r2SCAN gives K2SnF8 (C2/m) a mean Bader atomic volume of potassium of 21.1 Å³, a mean Bader atomic volume of tin of 9.2 Å³ and a mean Bader atomic volume of fluorine of 16.7 Å³.

r2SCAN gives NiPS (P2₁/c) a P–S nearest-neighbor distance of 2.14 Å and a Ni–P nearest-neighbor distance of 2.24 Å.